{"formula": "isolated neutral B–Si atom pair", "case": "head-on approach along the lowest potential curve found, at the stated c.m. energy", "xc": "scalar-relativistic CCSD(T)", "remark": "not checked against measurements", "turning-point distance for a collision energy of 10 eV [Å]": 1.182, "turning-point distance for a collision energy of 30 eV [Å]": 0.938, "turning-point distance for a collision energy of 100 eV [Å]": 0.648, "turning-point distance for a collision energy of 300 eV [Å]": 0.4471, "turning-point distance for a collision energy of 1000 eV [Å]": 0.2685, "turning-point distance for a collision energy of 3000 eV [Å]": 0.1447}
{"formula": "bcc Mo Σ9(114)[1-10] symmetric tilt grain boundary containing interstitial N", "case": "0 K tensile test normal to the grain boundary with no lateral cell relaxation, one N atom for every 0.21 nm² of boundary, 36-site bicrystal model measuring 4.5 Å in its narrowest direction with a boundary every 14 Å", "xc": "RPBE", "remark": "not checked against measurements; usually a few % past an instability", "ideal tensile strength (ITS, max. normal stress) [GPa]": 26.2}
{"formula": "HfO2:Sc (Pca2₁, 12.5% cation-site substitution, 3.12% of O sites vacant for charge balance)", "case": "single-domain (111) epitaxial film at 0% in-plane biaxial strain, single Hf28Sc4O62 SQS, 1 ∥ long axis, 3 ∥ polarization defined relative to the fluorite phase", "xc": "DFT (LDA)", "remark": "not checked against measurements", "piezoelectric tensor component e33 [C/m²]": -0.89, "piezoelectric tensor component e31 [C/m²]": -0.47, "piezoelectric tensor component e32 [C/m²]": -0.90, "piezoelectric tensor component e15 [C/m²]": 0.03, "piezoelectric tensor component e24 [C/m²]": 0.68}
{"formula": "α-quartz SiO2", "sg": "P3221", "case": "interstitial Ca, in the lowest form on its migration path", "xc": "DFT (r2SCAN)", "remark": "not checked against measurements", "relaxation volume at charge +2, Fermi level at the top of the valence band [Å^3]": 14.5, "defect relaxation volume in charge state +2 at E_F = E_CBM [Å^3]": 44.3}
{"formula": "Sb-doped Rh(110) (one substitutional dopant, site 5.2 Å below the surface)", "xc": "rev-vdW-DF2", "z(Sb) − z(top atoms of clean surface) [Å]": -5.22, "shift of Sb from its lattice site [Å]": 0.01, "r(Sb–nearest Rh) [Å]": 2.70, "Bader net atomic charge Q(Sb) [e]": 0.77, "largest host-lattice atomic displacement u_max [Å]": 0.11}
{"formula": "β-Si3N4(0001) surface with OH and NH densities of 6.0 and 6.0 nm⁻², respectively", "case": "reaction Hacac → acac* + H* (by O-H scission, opening one of the surface's Si-N bonds; Hacac = acetylacetone (enol)), cell footprint 1.50 nm²", "xc": "ωB97M-V//r²SCAN+rVV10", "remark": "not checked against measurements; the slab has a lower form", "adsorbed-product state energy with respect to the isolated reactants [eV]": 0.64}
{"formula": "Mo→Al substitution (Mo in place of Al) at the Σ3 (111)[1-10] symmetric tilt GB in CsCl-structure NiAl", "case": "solute at the most compressed Al site of the GB, 1 atom per 0.57 nm²", "xc": "DFT (r2SCAN)", "remark": "not checked against measurements", "bulk-to-segregation-site energy difference for the solute, substitutional in bulk NiAl as reference (negative = exothermic segregation) [eV]": 0.00}
{"formula": "Cu(111) (clean surface)", "case": "reaction [C4H9S]* + HfCp(NMe2)3 → NMe2* + [C4H9S]Hf(C5H5)(NMe2)2* (HfCp(NMe2)3 = (cyclopentadienyl)tris(dimethylamido)hafnium) at a full inhibitor layer of diethyl sulfide (bound by Et2S → C4H9S* + ½ H2; 2.7 per nm²), cell footprint 1.48 nm²", "xc": "r²SCAN+rVV10", "remark": "not checked against measurements; an unconfirmed saddle", "TS energy relative to separated reactants [eV]": 1.38, "transition-state energy relative to the adsorbed state [eV]": 2.12}
{"formula": "amorphous oxide of In and Zn in the atomic ratio 5:1", "case": "20 O atoms (those within 4 Å of the defect) at an O vacancy holding one H (charge +1; as H on metal; the missing O was bonded to 4 In; nearest metals In at 2.2 Å, In at 2.3 Å, In at 2.5 Å, In at 2.7 Å and Zn at 2.9 Å)", "xc": "DFT (r2SCAN)", "remark": "not checked against measurements; a learned potential made the glass; without the cell's charged background, about 0.2 eV higher per unit of positive charge", "average O 1s XPS binding-energy shift (initial-state approximation, referenced to the same atoms without the defect) [eV]": 0.05}
{"formula": "amorphous Ga2O3", "case": "Ga atom (bonded to 5 O; 3.76 Å from the defect) at interstitial H (charge -1; as H on metal; nearest metals Ga at 1.6 Å, Ga at 2.5 Å, Ga at 2.6 Å, Ga at 2.8 Å and Ga at 3.7 Å)", "xc": "LAK on r²SCAN geometries", "remark": "such values missed their lab check; a learned potential made the glass; usually not the lowest form at this charge; includes a lasting rearrangement of the glass", "⁷¹Ga quadrupolar coupling constant C_Q [MHz]": 8.4}
{"formula": "Cl-terminated Si(111)", "case": "reaction H2(g) + Cl* → H* + HCl(g) (exchange with a surface group; the two bonds swap partners) at a surface Si atom, cell cross-section 1.15 nm² parallel to the surface", "xc": "r²SCAN+rVV10", "H–Si distance for the bond formed in the reaction, in the product [Å]": 1.49}
{"formula": "hydrogen interstitial close to the amorphous HfO2/amorphous In3GaZn2O8 interface", "case": "amorphous HfO2 layer, 0.6 Å away from interface 1, bonded to 1 oxygen when the charge is +1, and to 2 hafnium and 1 zinc when it is -1", "xc": "DFT (r2SCAN)", "remark": "one site in one model; shallow levels aren't counted", "stable charge state across the a-In3GaZn2O8 band gap [e]": 1}
{"formula": "the gas-phase reaction Ti(OMe)3(OSiMe3) → Ti(OMe)3 + OSiMe3", "xc": "ωB97M-V//PBE0-D3(BJ)", "remark": "not checked against measurements; unsure, as CCSD(T) disagrees", "ΔH_diss(298 K) of the bond [kJ mol⁻¹]": 453.4, "Gibbs free energy of reaction at 298 K and 1 bar [kJ mol⁻¹]": 391, "Gibbs free energy of reaction at 500 K and 1 bar [kJ mol⁻¹]": 345, "Gibbs free energy of reaction at 700 K and 1 bar [kJ mol⁻¹]": 300}
{"formula": "InGaZnO4 quenched into the amorphous state at 3 K ps⁻¹", "case": "metal with a share of the trapped electrons at interstitial H (charge -1; with two electrons trapped on metals)", "xc": "r²SCAN ΔSCF", "remark": "not checked against measurements; a learned potential made the glass; some sites may ionize in a larger cell; most sites include a lasting rearrangement of the glass; most sites are probably less stable than at charge +1", "intersite spread in the chemical shift of the Ga 2p photoelectron binding energy (1σ, restricted to the 10 sites where that atom is Ga) [eV]": 0.29, "intersite spread in the chemical shift of the Zn 2p photoelectron binding energy (1σ, restricted to the 5 sites where that atom is Zn) [eV]": 0.12}
{"formula": "TiN(100) (clean surface)", "case": "reaction Ru(dmbd)(CO)3 → Ru(CO)3* + dmbd* (Ru(dmbd)(CO)3 = tricarbonyl(2,3-dimethylbutadiene)ruthenium) at a full inhibitor layer of acetylacetone (enol) (bound by Hacac → C5H7O2* + ½ H2; 3.4 per nm²), less one molecule per cell,, cell footprint 1.78 nm²", "xc": "optB88-vdW//r²SCAN+rVV10", "remark": "not checked against measurements; from a constrained structure, not a true saddle; its electronic state is in doubt", "transition-state energy relative to the adsorbed state [eV]": 2.78}
{"formula": "initially bare wurtzite ZnO(10-10), after replacing 4.5 O per nm² by 2 F each", "case": "reaction O(surface) + F2(g) → 2 F(surface) + 1/2 O2(g), 1.34 nm² cell", "xc": "rev-vdW-DF2//r²SCAN+rVV10", "remark": "not checked against measurements", "avg. reaction energy, zero to current coverage [eV]": -4.34}